[r²SCAN] TiPtAuCu [I-4m2, tetragonal] (remark: doubtful): basal-plane ρ_e-ph at 300 K = 30.39 micro-ohm cm, phonon-induced electrical resistivity in the c direction at 300 K = 130.2 micro-ohm cm, electron-phonon coupling constant λ = 0.132, electron mean free path at 300 K = 16.46 nm
[r²SCAN] RhCuAl6 [P4/mmm, tetragonal]: basal-plane ρ_e-ph at 300 K = 15.57 micro-ohm cm, phonon-induced electrical resistivity in the c direction at 300 K = 15.22 micro-ohm cm, electron-phonon coupling constant λ = 0.514, electron mean free path at 300 K = 7.420 nm
[PBEsol] TaNiRhZn [I-4m2] (remark: doubtful): basal-plane ρ_e-ph at 300 K = 38.78 micro-ohm cm, phonon-induced electrical resistivity in the c direction at 300 K = 70.94 micro-ohm cm, electron-phonon coupling constant λ = 0.163, electron mean free path at 300 K = 24.90 nm
[r²SCAN] Lu2CS [P63/mmc, hexagonal], on the lattice of Sc2CS (remark: doubtful): basal-plane ρ_e-ph at 300 K = 38.25 micro-ohm cm, phonon-induced electrical resistivity in the c direction at 300 K = 80.92 micro-ohm cm, electron-phonon coupling constant λ = 0.118, electron mean free path at 300 K = 23.62 nm